Computed values

| compound | symmetry | case | functional | remark | result |
|---|---|---|---|---|---|
| CrTlO2Cl2 | Pmm2, #25 | FM | r²SCAN+rVV10 | - | CBM effective mass 0.51 m_e |
| Mn3Pt7 | C2/m | spins alternating (010) planes | GGA-PBEsol | - | net magnetization 0.0 μB per atom |
| CoCr | Pm-3m, #221 | - | GGA-PBEsol | doubtful | net magnetization 1.4 μB per atom |
| ZnMn5 | Cmmm, #65 | - | GGA-PBEsol | - | aggregate compressional wave velocity VP 6.243 km s⁻¹; aggregate shear-wave velocity VS 3.217 km s⁻¹; elastic-constant Debye temperature TD 481.5 K |
| Cr5Ir | P4/mmm | - | r²SCAN | doubtful | E_form 0.0 eV per atom |
| Al2SbBi | P-4m2 | - | r²SCAN | - | Hill shear modulus 29.40 GPa; aggregate Young's modulus Y (VRH) 73.83 GPa; C11 95.12 GPa; C12 19.35 GPa; C13 36.60 GPa |
| PbGe3SSe3 | Cm, #8 | uniaxial strain ∥ [010]: -0.75% | HISS | - | volume per atom 25 A^3/atom |
| Bi4Li3La3 | I-43d, #220 | - | HSE | - | theoretical lowest direct band-gap energy E_dir 0.575 eV |
| Pt2Ge3Se5 | R-3m | - | PET-MAD-S 1.6 (machine-learned potential) | - | min. optical phonon freq. at Γ (imag. as negative) -118.3 cm-1 |
| MnPt4Al5 | P4/mmm, #123 | - | GGA-PBEsol | - | volume per atom 14 A^3/atom |
| Na2MnSiSe4 | P-4 | - | PBEsol+DMFT | - | theoretical energy band gap 2.5 eV |
| In3PAs2 | I-4m2 | - | r²SCAN | - | volume per atom 28 A^3/atom |